First-principles data

With LAK on r2SCAN geometries, we obtain for an O atom (neighbours Ga at 1.83 Å (which has 4 O), Ga at 1.92 Å (3 O), In at 2.14 Å (4 O); 2.86 Å from the defect) at an O vacancy (charge +1; the missing O was bonded to 3 Ga; nearest metals Ga at 1.9 Å, Ga at 2.2 Å, Ga at 2.2 Å, Ga at 3.3 Å and In at 3.3 Å) in amorphous In-Ga oxide (In:Ga = 1:1) (remark: not checked against measurements; a learned potential made the glass; it may ionize in a larger cell; this form is never the stable one in HSE06) a one-third of the trace of the ¹⁷O hyperfine tensor of -83.0 MHz, an oxygen-17 principal hyperfine parameter A of smallest magnitude of -76.0 MHz, a principal ¹⁷O HFCC (middle in magnitude) of -76.0 MHz and a ¹⁷O HFC tensor principal value of greatest magnitude of -98.0 MHz.
With HSE06 on r2SCAN geometries, we obtain for an O atom (neighbours Ga at 1.87 Å (which has 4 O), In at 2.12 Å (4 O), In at 2.13 Å (5 O); 2.5 Å from the defect) at an O vacancy (charge +1; the missing O was bonded to 3 In and 1 Zn; nearest metals In at 1.8 Å, Zn at 1.9 Å, In at 2.5 Å, In at 2.6 Å and Ga at 3.5 Å) in am-InGaZnO4 (remark: not checked against measurements; a learned potential made the glass; this form is never the stable one in HSE06) a one-third of the trace of the ¹⁷O hyperfine tensor of -52.1 MHz, an oxygen-17 principal hyperfine parameter A of smallest magnitude of -38.9 MHz, a principal ¹⁷O HFCC (middle in magnitude) of -39.5 MHz and a ¹⁷O HFC tensor principal value of greatest magnitude of -77.9 MHz.